amorphous oxide of Ga and Zn in the atomic ratio 1:5, Zn atom (bonded to 4 O; 3.80 Å from the defect) at interstitial H (charge +1; as a hydroxyl; nearest metals Zn at 2.4 Å, Zn at 2.6 Å, Zn at 3.1 Å, Ga at 3.1 Å and Zn at 3.1 Å) / r2SCAN (remark: such values missed their lab check; a learned potential made the glass) / ⁶⁷Zn C_Q: 16.3 MHz / η (EFG): 0.49
amorphous oxide of In and Zn in the atomic ratio 1:2, Zn atom (bonded to 3 O and 1 H; to 4 O without the defect; 1.71 Å from the defect) at an O vacancy holding one H (charge +1; as H on metal; the missing O was bonded to 1 In and 3 Zn; nearest metals Zn at 1.7 Å, Zn at 2.0 Å, Zn at 2.3 Å, In at 2.8 Å and In at 3.1 Å) / LAK on r²SCAN geometries (remark: such values missed their lab check; a learned potential made the glass; includes a lasting rearrangement of the glass) / ⁶⁷Zn C_Q: 14.2 MHz
amorphous oxide of In and Zn in the atomic ratio 1:5, Zn atom (bonded to 3 O and 1 H; to 4 O without the defect; 1.89 Å from the defect) at an O vacancy holding two H (charge +2; as one H on metal and a hydroxyl; the missing O was bonded to 4 Zn; nearest metals Zn at 1.7 Å, Zn at 2.0 Å, Zn at 2.2 Å, Zn at 2.6 Å and In at 3.1 Å) / LAK on r²SCAN geometries (remark: such values missed their lab check; a learned potential made the glass; includes a lasting rearrangement of the glass) / ⁶⁷Zn C_Q: 27.6 MHz
amorphous In-Zn oxide (In:Zn = 2:1), Zn atom (bonded to 4 O; 3.98 Å from the defect) at an O vacancy holding two H (charge +2; as one H on metal and a hydroxyl; the missing O was bonded to 4 In; nearest metals In at 1.9 Å, In at 2.0 Å, In at 2.4 Å, In at 2.6 Å and In at 3.3 Å) / LAK on r²SCAN geometries (remark: such values missed their lab check; a learned potential made the glass; includes a lasting rearrangement of the glass) / ⁶⁷Zn C_Q: 44.7 MHz
amorphous oxide with a metal composition of In:Ga:Zn = 2:1:3, Zn atom (bonded to 4 O; 3.85 Å from the defect) at an O vacancy holding two H (charge +2; as one H on metal and a hydroxyl; the missing O was bonded to 1 Ga and 3 Zn; nearest metals Zn at 1.9 Å, Zn at 2.0 Å, Zn at 2.3 Å, Ga at 3.1 Å and Zn at 3.4 Å) / LAK on r²SCAN geometries (remark: such values missed their lab check; a learned potential made the glass) / ⁶⁷Zn C_Q: 31.6 MHz
amorphous oxide with a metal composition of In:Ga:Zn = 3:1:2, Zn atom (bonded to 4 O; 2.29 Å from the defect) at interstitial H (charge -1; as H on metal; nearest metals In at 1.9 Å, In at 2.0 Å, Zn at 2.3 Å, Zn at 2.8 Å and In at 3.2 Å) / r2SCAN (remark: such values missed their lab check; a learned potential made the glass; usually not the lowest form at this charge) / ⁶⁷Zn C_Q: 17.2 MHz / η (EFG): 0.68
amorphous oxide of In and Zn in the atomic ratio 1:3, Zn atom (bonded to 4 O; 3.82 Å from the defect) at interstitial H (charge -1; as a hydroxyl; nearest metals Zn at 2.3 Å, Zn at 2.5 Å, Zn at 2.7 Å, In at 2.7 Å and In at 2.7 Å) / r2SCAN (remark: such values missed their lab check; a learned potential made the glass; it may ionize in a larger cell; metals trap two of the electrons, and in HSE06 such forms are almost never as stable as charge +1) / ⁶⁷Zn C_Q: 19.8 MHz / η (EFG): 0.56
amorphous In-Ga-Zn oxide (In:Ga:Zn = 1:3:6), Zn atom (bonded to 4 O; 3.69 Å from the defect) at an O vacancy with one H 2.9 Å away (charge -1; as H on metal; the missing O was bonded to 1 Ga and 3 Zn; the metals nearest to the vacant site are Zn at 1.7 Å, Ga at 1.7 Å, Zn at 1.7 Å, Zn at 2.6 Å and Zn at 2.9 Å) / LAK on r²SCAN geometries (remark: such values missed their lab check; a learned potential made the glass; metals trap two of the electrons, and in HSE06 such forms are almost never as stable as charge +1) / ⁶⁷Zn C_Q: -20.6 MHz
amorphous oxide of Ga and Zn in the atomic ratio 1:2, Zn atom (bonded to 5 O at 2.00 to 2.10 Å), quenched sample no. 3, free of defects / HSE06 on r²SCAN geometries (remark: such values missed their lab check; a learned potential made the glass) / ⁶⁷Zn C_Q: 19.8 MHz
amorphous Ga-Zn oxide (Ga:Zn = 5:1), Zn atom (bonded to 4 O; 3.07 Å from the defect) at interstitial H (charge +1; as a hydroxyl; nearest metals Ga at 2.4 Å, Ga at 2.4 Å, Ga at 2.5 Å, Ga at 2.9 Å and Zn at 3.1 Å) / LAK on r²SCAN geometries (remark: such values missed their lab check; a learned potential made the glass) / ⁶⁷Zn C_Q: -16.3 MHz
amorphous In-Ga-Zn oxide (In:Ga:Zn = 1:1:4), Zn atom (bonded to 4 O; 2.45 Å from the defect) at interstitial H (charge +1; as a hydroxyl; nearest metals Zn at 2.4 Å, Zn at 2.4 Å, Zn at 2.4 Å, Zn at 2.6 Å and In at 2.7 Å) / LAK on r²SCAN geometries (remark: such values missed their lab check; a learned potential made the glass; includes a lasting rearrangement of the glass) / ⁶⁷Zn C_Q: 16.7 MHz
amorphous oxide with a metal composition of In:Ga:Zn = 1:4:1, Zn atom (bonded to 4 O; 3.44 Å from the defect) at an O vacancy with one H 3.1 Å away (charge -1; as H on metal; the missing O was bonded to 3 Ga; the metals nearest to the vacant site are Ga at 1.6 Å, Ga at 2.3 Å, Ga at 2.6 Å, Ga at 3.0 Å and Zn at 3.2 Å) / r2SCAN (remark: such values missed their lab check; a learned potential made the glass; it may ionize in a larger cell; metals trap two of the electrons, and in HSE06 such forms are almost never as stable as charge +1; includes a lasting rearrangement of the glass) / ⁶⁷Zn C_Q: 54.7 MHz / η (EFG): 0.35
amorphous oxide of In and Zn in the atomic ratio 1:1, Zn atom (neighbours O at 1.97, 1.99, 2.01 and 2.13 Å; nearest metal Zn at 2.85 Å; 2.23 Å from the defect) at interstitial H (charge +1; as a hydroxyl; nearest metals Zn at 2.2 Å, In at 2.6 Å, In at 2.7 Å, In at 2.7 Å and In at 2.9 Å) / HSE06 on r²SCAN geometries (remark: such values missed their lab check; a learned potential made the glass) / ⁶⁷Zn C_Q: 10.5 MHz / η (EFG): 0.67
amorphous Ga-Zn oxide (Ga:Zn = 1:1), Zn atom (bonded to 4 O at 1.92 to 1.99 Å), defect-free, quenched sample 5 / r2SCAN (remark: such values missed their lab check; a learned potential made the glass) / ⁶⁷Zn C_Q: 20.2 MHz / η (EFG): 0.81
amorphous oxide with a metal composition of In:Ga:Zn = 1:3:2, Zn atom (bonded to 4 O and 1 H; to 4 O without the defect; 1.72 Å from the defect) at interstitial H (charge -1; as H on metal; nearest metals Zn at 1.7 Å, Zn at 1.7 Å, Ga at 2.6 Å, Ga at 3.0 Å and Zn at 3.6 Å) / LAK on r²SCAN geometries (remark: such values missed their lab check; a learned potential made the glass; usually not the lowest form at this charge) / ⁶⁷Zn C_Q: 30.5 MHz
amorphous oxide with a metal composition of In:Ga:Zn = 3:2:1, Zn atom (bonded to 4 O; to 5 O without the defect; 2.43 Å from the defect) at interstitial H (charge +1; as a hydroxyl; nearest metals Zn at 2.4 Å, Ga at 2.5 Å, Zn at 2.5 Å, In at 2.9 Å and In at 3.1 Å) / LAK on r²SCAN geometries (remark: such values missed their lab check; a learned potential made the glass) / ⁶⁷Zn C_Q: 34.3 MHz